Simulation summary

Sr₄AgAu (P4/mmm, no. 123), Au-197 Mossbauer data by DFT-r2SCAN → Au quadrupole splitting 0.44 mm/s, gold electric field gradient (Vzz) 4.12 ×10²¹ V/m², η of the EFG at Au 0.00
CaTe2O5 (P21/c), holes by r2SCAN with spin–orbit coupling (remark: The holes are so heavy that they may hop rather than move in bands, which the calculation assumes) → Seebeck coefficient at 300 K and a carrier concentration of 1e+21 cm⁻³ 109 μV K⁻¹
Ba₂As (Fm-3m, no. 225) by r2SCAN+rVV10 → ΔE_hull 13 meV per atom, atomisation energy per atom 3.64 eV per atom, density of states at the Fermi energy 0.33 per eV per atom, unrenormalised electronic heat capacity coefficient 2.31 mJ/(mol K²), D_calc 4.89 g/cm^3
10H-zinc(II) sulfide (P6₃mc, no. 186), mobile holes (h⁺) by HSE06 with spin–orbit coupling → Seebeck coefficient at 300 K and a carrier concentration of 1e+18 cm⁻³ 542 μV K⁻¹, Seebeck coefficient at 300 K and a carrier concentration of 1e+19 cm⁻³ 347 μV K⁻¹, Seebeck coefficient at 300 K and a carrier concentration of 1e+20 cm⁻³ 175 μV K⁻¹
ZnH₂Se₂O₈ (P2₁/c, no. 14), 300 K by DFT-r2SCAN → a-axis lattice thermal conductivity of a single 100 nm grain 1.6 W/m·K, single-grain lattice thermal conductivity κl (c axis, 100 nm grain) 1.1 W/m·K
rhombohedral KTbS₂(10-14)/rhombohedral TlBiS₂(10-14) heterostructure by r2SCAN+rVV10 with HSE06 band edges (remark: 4f levels left out; this method missed its lab check) → electron barrier from TlBiS₂ into KTbS₂ 1.49 eV
Rb₃Ce₃USe₈ (R-3m, no. 166) by r2SCAN+rVV10 → magnetization 0.11 T
AgNi₅Se₈ (F-43m, no. 216) by DFT-r2SCAN → paramagnetic Curie–Weiss temperature -153 K, spin stiffness D 2760 meV Å², exchange constant A 5.6 pJ/m
full-Heusler Fe₂NbAl (Fm-3m, no. 225), mobile holes (h⁺) by HSE06 with spin–orbit coupling → Seebeck coefficient at 900 K and a carrier concentration of 1e+18 cm⁻³ 627 μV K⁻¹, Seebeck coefficient at 900 K and a carrier concentration of 1e+19 cm⁻³ 437 μV K⁻¹, Seebeck coefficient at 900 K and a carrier concentration of 1e+20 cm⁻³ 253 μV K⁻¹, Seebeck coefficient at 900 K and a carrier concentration of 1e+21 cm⁻³ 124 μV K⁻¹
MoMn₄Ga (F-43m, no. 216) by DFT-r2SCAN → paramagnetic Curie–Weiss temperature -616 K
Ra2MnPaO6 (I4/mmm) by r2SCAN with spin–orbit coupling → magnetocrystalline anisotropy energy per unit volume 1.63 MJ/m³, magnetic anisotropy ΔE 1.6 meV per magnetic atom
Ba₂GaNbO₆ (Fm-3m, no. 225), W incorporated on the Nb sublattice, growth conditions most conducive to defect formation by r2SCAN with HSE06 band edges → formation energy at the VBM for charge state +1 -3.05 eV, formation energy at the VBM for charge state 0 0.93 eV, formation energy at the VBM for charge state -1 5.26 eV, formation energy at the VBM for charge state -2 9.83 eV
Mg₁₄CoSn (P-6m2, no. 187) by DFT-r2SCAN → mean Co Bader volume 53.4 Å³, mean Sn Bader volume 52.6 Å³
α-vanadia (Pmmn, no. 59), C incorporated on the O sublattice, site 4e, (x, y, z) = (0.25, 0.57, 1.0), μ limit with the lowest defect E_form by r2SCAN+rVV10 with HSE06 band edges → formation energy at the VBM for charge state +4 -3.67 eV, formation energy at the VBM for charge state +2 1.14 eV
rhombohedral Ba₂BiSbO₆, interstitial H atom, growth conditions most conducive to defect formation by r2SCAN with HSE06 band edges → formation energy for EF in the middle of the band gap 1.02 eV
γ-LiAlO2-structured LiAlO₂(100) with a Pt(111) overlayer by r2SCAN+rVV10 with HSE06 band edges → electron barrier height 3.56 eV
Ag₂HgGeSeS₃ (Cm, no. 8) by DFT-r2SCAN → mercury electric field gradient (Vzz) 17.2 ×10²¹ V/m², η of the EFG at Hg 0.34, absolute value of eQV_zz/h at the mercury nucleus 161 MHz, highest NQR transition frequency for Hg 82.3 MHz
SiO₂(001) (P4₁2₁2) on a cubic LaP(100) substrate by r2SCAN+rVV10 → work per unit area to separate the interface into two free surfaces 1.13 J/m^2, interfacial dipole 3.15 eV
scheelite scandium orthovanadate, Zr incorporated on the Sc sublattice, growth conditions most conducive to defect formation by r2SCAN with HSE06 band edges (remark: further charges may be stable) → formation energy at the VBM for charge state 0 0.48 eV
cubic Laves phase YCo₂ (Fd-3m, no. 227) by DFT-r2SCAN → maximum phonon wavenumber 248 cm^-1
Co₂PdPt₉ (P4/mmm, no. 123) by r2SCAN with spin–orbit coupling → magnetocrystalline anisotropy energy per unit volume 0.75 MJ/m³, magnetic anisotropy ΔE 0.41 meV per magnetic atom, μ₀H_K 4.2 T, magnetic hardness parameter 2.15, upper limit of the energy product 41 kJ/m³
caesium metavanadate (Pbcm, no. 57), structure from r2SCAN relaxation by evGW0 → theoretical energy gap 6.0 eV; vs experiment: optical gap 3.4 eV (absorption edge, approximate)
MnNi₁₂Ge₃ (P4/mmm, no. 123) by r2SCAN with spin–orbit coupling → magnetocrystalline anisotropy energy per unit volume 0.066 MJ/m³, magnetic anisotropy ΔE 0.012 meV per magnetic atom, μ₀H_K 0.34 T, magnetic hardness parameter 0.59, upper limit of the energy product 47 kJ/m³
Na₃In₂CrO₆ (C2/m, no. 12) by r2SCAN with spin–orbit coupling → orbital contribution to the Cr magnetic moment with spins oriented along [0.26 0.02 1] -0.025 μB, orbital contribution to the Cr magnetic moment with spins oriented along [0.97 1 0.02] -0.023 μB
tungsten(IV) selenide (P-6m2, no. 187) by HSE06 with spin–orbit coupling → intrinsic σ/τ along the a axis at 600 K 9.2e-06 ×10¹⁸ per Ω m s, ratio of c-axis electrical conductivity to relaxation time at 600 K without doping 3.8e-06 ×10¹⁸ per Ω m s
rhombohedral perovskite lanthanum aluminum oxide, H–H complex (Hᵢ–Hᵢ) by DFT-HSE06 → metastable charge-state transition level (+2/+1) referenced to the VBM 4.82 eV, metastable charge-state transition level (+2/+1) under the CBM 0.65 eV, metastable charge-state transition level (+1/0) referenced to the VBM 1.92 eV, metastable donor ionization energy (+1/0) 3.55 eV
V₃Mn₄Fe (P4/mmm, no. 123) by r2SCAN with spin–orbit coupling → orbital contribution to the Fe magnetic moment with spins oriented along the c axis 0.048 μB, μ_orb of Fe (spins ∥ a) 0.047 μB
Ca3Sb2 (Pnma) by r2SCAN+rVV10 and r2SCAN → polaron mass for electrons 1.9 m_0, polaron mass for holes 2.7 m_0
amorphous ZnSnO3, interstitial Co, mean over sites, Fermi level at the valence band's top, against fcc Co by DFT-r2SCAN (remark: the same calculation in HSE06 failed its lab check; a learned potential made the glass; only 3 of 6 sites gave a value) → formation energy in charge state +1 0.05 eV
α-silver orthovanadate, structure from r2SCAN relaxation by G0W0 from HSE06 → theoretical energy gap 2.7 eV
Na₅Ni₆O₁₂ (P1, no. 1) by r2SCAN+U → ΔE_hull 5 meV per atom, D_calc 4.71 g/cm^3
SrAlON (Pca21) by DFT-r2SCAN → n (E ∥ a) 1.950, refractive index nb (E ∥ b) 1.997, refractive index for light polarized along the c axis 1.954